Computed values

Q: What does r2SCAN+rVV10 give for C22H28Cd3N2O14P2 (No. 2)?
A: The elastic modulus c44 is 13.8 GPa, the elastic modulus c55 is 15.6 GPa, the elastic modulus c66 is 27.5 GPa, the elastic modulus c14 is -6.3 GPa, the elastic modulus c15 is -13.7 GPa and the elastic modulus c16 is 22.5 GPa.

Task: estimate the r²SCAN result for InMgLa6 (No. 123).
Answer: magnetic moment per atom 0.00 μB/atom

Q: What does r²SCAN give for AmK5O6 (No. 12)?
A: The NN Am–O separation is 2.00 Å and the NN K–O separation is 2.62 Å.

Task: estimate the r²SCAN result for InY3O (No. 15).
Answer: Vzz(In) -1.64 ×10²¹ V/m², electric field gradient asymmetry η at the indium nucleus 0.80, In quadrupolar coupling magnitude 30.6 MHz, frequency of the uppermost In NQR line 4.83 MHz, Vzz(O) 3.65 ×10²¹ V/m² and electric field gradient asymmetry η at the oxygen nucleus 0.24

Q: What does r2SCAN+rVV10 give for BaAs2S4 (No. 14)?
A: The mean atomic volume is 24.8 Å³ per atom.

Task: estimate the r²SCAN result for Ga3RhLa (No. 63).
Answer: interband imaginary permittivity ε″ at 0.5 eV 41, interband imaginary permittivity ε″ at 0.75 eV 52, interband imaginary permittivity ε″ at 1 eV 35, interband imaginary permittivity ε″ at 1.25 eV 26, interband imaginary permittivity ε″ at 1.5 eV 24 and interband imaginary permittivity ε″ at 2 eV 18

Task: estimate the r2SCAN+rVV10 result for BiLa5S4 (No. 12).
Answer: DOS at EF with SOC 0.53 per eV per atom

Q: What does r2SCAN+rVV10 give for Ba3PbUS6 (R-3c)?
A: The average QTAIM charge of Ba is 1.50 e, the average QTAIM charge of Pb is 1.03 e, the average QTAIM charge of U is 2.06 e and the average QTAIM charge of S is -1.26 e.

Task: estimate the HSE06 result for Cm2SiAt2 (No. 164).
Answer: calculated bandgap 0.00 eV

Task: estimate the r²SCAN result for Ga3RhLa4 (No. 25).
Answer: elastic modulus c44 14.6 GPa, elastic modulus c55 14.1 GPa and elastic modulus c66 32.6 GPa

Q: What does r2SCAN+rVV10 give for Bi2GaSr (No. 129)?
A: The DOS at EF with SOC is 0.34 per eV per atom.

Task: estimate the r²SCAN result for GaCo2Sm6 (No. 71).
Answer: elastic modulus c44 23.1 GPa, elastic modulus c55 18.4 GPa and elastic modulus c66 25.0 GPa

Task: estimate the r²SCAN result for GaRhRuMn (No. 216).
Answer: wavelength of the reflectance dip 440 nm and reflectance at the dip 50 %

Q: What does r2SCAN+rVV10 give for Gd2RbCsTe4 (No. 187)?
A: The Rb quadrupolar coupling magnitude is 12.3 MHz, the frequency of the uppermost Rb NQR line is 6.14 MHz, the Vzz(Gd) is 0.91 ×10²¹ V/m², the electric field gradient asymmetry η at the gadolinium nucleus is 0.13, the Gd quadrupolar coupling magnitude is 27.8 MHz and the frequency of the uppermost Gd NQR line is 14.0 MHz.

Q: What does r2SCAN+rVV10 give for MgCl2·10H2O (No. 12)?
A: The energy spacing of the two uppermost valence bands is 0.02 eV.

Q: What does r²SCAN give for LiRhS2O8 (No. 12)?
A: The Vzz(S) is -2.76 ×10²¹ V/m², the electric field gradient asymmetry η at the sulfur nucleus is 0.23, the S quadrupolar coupling magnitude is 4.64 MHz and the frequency of the uppermost S NQR line is 2.34 MHz.

Task: estimate the r²SCAN result for ScCm2NbO7 (No. 74).
Answer: calculated direct gap Eg^dir 2.56 eV

Q: What does r²SCAN give for AgF2 (No. 140)?
A: The electron effective mass for density of states calculations is 2.7 m0, the NC (300 K) is 1.1e+20 cm^-3, the energy separation to the next conduction band is 0.00 eV, the hole effective mass is 3.9 m0, the hole density-of-states effective mass is 6.9 m0 and the NV (300 K) is 4.6e+20 cm^-3.

Task: estimate the r2SCAN+U result for BaLa2NiO5 (Immm).
Answer: maximum integrated spin magnetization within an atomic sphere 1.62 μB

Task: estimate the r²SCAN result for Fe10V2Y (No. 71).
Answer: Y 4d contribution to N(EF) in states per eV per Y atom 0.29, V 3d contribution to N(EF) in states per eV per V atom 0.55 and Fe 3d contribution to N(EF) in states per eV per Fe atom 0.43

Task: estimate the r²SCAN result for 2H-GaCuO2 (No. 194).
Answer: elastic modulus c11 261 GPa, elastic modulus c12 92.5 GPa, elastic modulus c13 106 GPa, elastic modulus c33 516 GPa and elastic modulus c44 32.8 GPa

Q: What does r2SCAN+rVV10 give for C24H24Cl2N8O4Pt (P-1)?
A: The energy above the convex hull is 191 meV/atom, the cohesive energy is 4.99 eV atom⁻¹, the ρ is 1.95 g cm⁻³ and the SOC-corrected formation energy is -0.230 eV atom⁻¹.

Task: estimate the HSE06 result for TaPtCoO6 (No. 102).
Answer: calculated direct gap Eg^dir 2.85 eV and bandgap calculated with spin–orbit coupling (SOC) 2.66 eV

Task: estimate the r2SCAN with spin–orbit coupling result for HAsO3 (No. 14).
Answer: valence-band spin splitting 0.00 meV, coefficient α of the SOC-induced valence-band spin splitting 0.00 eV Å, conduction-band spin splitting 0.00 meV and conduction-band spin-splitting coefficient α 0.00 eV Å

Q: What does r2SCAN+U give for OsCrO4 (No. 65)?
A: The mean atomic volume is 10.3 Å³ per atom.

Q: What does r²SCAN give for Rh3Mg2Ge (No. 164)?
A: The average Bader volume of Mg is 4.9 Å³, the average Bader volume of Rh is 20.2 Å³ and the average Bader volume of Ge is 13.8 Å³.

Task: estimate the r²SCAN result for AgY6Se5 (No. 12).
Answer: interband imaginary permittivity ε″ at 3 eV 3.4 and interband imaginary permittivity ε″ at 5 eV 5.9

Task: estimate the r²SCAN result for InIrZr (No. 62).
Answer: optical reflectivity R at 450 nm 51 %, optical reflectivity R at 550 nm 48 %, optical reflectivity R at 633 nm 52 % and optical reflectivity R at 650 nm 53 %

Q: What does r2SCAN+rVV10 give for PuLi3Br8 (No. 12)?
A: The DOS at EF with SOC is 0.54 per eV per atom.

Q: What does r²SCAN give for Cu5Pd4Rh (No. 123)?
A: The NN Rh–Cu separation is 2.55 Å and the NN Pd–Cu separation is 2.58 Å.

Q: What does r²SCAN give for SnIr2Y2 (No. 71)?
A: The worst-axis ρ0λ is 30.3 ×10⁻¹⁶ Ω m².

Task: estimate the r²SCAN result for LaPd2Al2 (P4/nmm).
Answer: unscreened Drude plasma energy 4.34 eV, minimum unscreened ħω_p over polarizations 2.76 eV, lowest plasmon frequency 12.27 eV, negative of the ratio of the real to the imaginary part of the permittivity at 633 nm 0.81, solar absorptance of an opaque sample 34 % and visible light transmittance of a 10 nm film 38 %